tetragonal LaCr<sub>4</sub>N<sub>4</sub> in No. 87 | r²SCAN + SOC | magnetic anisotropy constant K 0.89 MJ/m³ | magnetocrystalline energy 0.14 meV per magnetic atom
tetragonal CoNiZnAl in No. 99 | r²SCAN + SOC | magnetic anisotropy constant K 0.17 MJ/m³ | magnetocrystalline energy 0.049 meV per magnetic atom